Task: estimate the HSE06 hybrid DFT result for orthorhombic MgPH (space group Pnma, No. 62).
Answer: formation energy -0.38 eV per atom

Q: What does r2SCAN+rVV10 give for Ag6Mg3P4S16 (space group Pc)?
A: The formation energy is -0.54 eV per atom.